DFT results

[r2SCAN] O-site F in amorphous In-Zn mixed oxide ([In]:[Zn] = 1:5), charge -1, as a fluoride ion, with two electrons trapped near it, with F bonded to Zn at 2.00 Å, Zn at 2.07 Å, Zn at 2.10 Å (remark: a learned potential made the glass; the ion has left its site, so it's more like an interstitial near a neutral vacancy; in a larger cell the conduction band may take its electrons): wavenumber of the highest harmonic normal mode of the defect in a frozen host = 369 cm-1, Bader charge on that F atom = -0.80 e
[PW6B95-D3(BJ)//ωB97X-D3(BJ)] the reactant complex of the gas-phase reaction Mo(cyclo[CH2CHCHCHCHCHCH])(CO)2 + SiF(OH)(OSiH3)2 → MoH(cyclo[CH2CHCHCHCHCHCH])(OSiF(OSiH3)2)(CO)2, singlet; second reactant: a molecular model of a silanol beside a fluoride; surface modeled: silica (remark: not checked against measurements): relative enthalpy ΔH at 298 K (isolated reactants taken as zero) = -94.7 kJ/mol
[r2SCAN+rVV10] a 5-atom Ru cluster on bare monoclinic ZrO2(-111), unreacted with the surface (remark: this method missed its lab check): energy of the heaped or upright form less the flat-lying form = -1.06 eV
[PBE0-D3(BJ)] gas-phase reaction Ta(O)Me3 → Ta(O)Me2 + Me: bond dissociation enthalpy at 298 K = 332.5 kJ/mol, reaction entropy ΔSr (298 K, 1 bar) = 154 J/(mol K)